orthorhombic cesium lutetium gallium fluoride CsLuGaF₇ [Amm2] by LDA => calculated smallest direct gap 4.082 eV